Computed values

We ran DFT-r2SCAN on YFeIr (Cmcm, No. 63) and found that its volume per atom is 17 Å^3/atom.
When BaMoS₃ (P2₁/m, No. 11) is calculated with DFT-r2SCAN, the theoretical E_g^dir is 0.74 eV.
We ran DFT-r2SCAN on Mo₃N₄ (Pnnm, No. 58) and found that its volume per atom is 11 Å^3/atom.
When GeSeS₃ (C222₁, No. 20) is calculated with r2SCAN+rVV10, the volume per atom is 26 Å^3/atom.
When K₄FeTe₃ (Pnma, No. 62) is calculated with DFT-r2SCAN, the theoretical density is 3.02 g cm⁻³, the signed distance to the hull of all other phases (positive above) is 25 meV/atom and the atomization energy per atom is 2.83 eV/atom.
We ran r2SCAN+rVV10 on MnAuNbS₄ (P4/nmm, No. 129) and found that its magnetic moment per atom is 0.0 μB/atom.
When Fe₇CoAlSn (R3m, No. 160) is calculated with DFT-r2SCAN, the bulk modulus B is 151 GPa.
Experimentally, GeO2 (phase not stated) has a formation enthalpy of -551 kJ/mol, or -1.9 eV/atom (298 K). We ran DFT-r2SCAN on GeO2 (I41/amd) and found that its heat of formation is -1.7 eV/atom.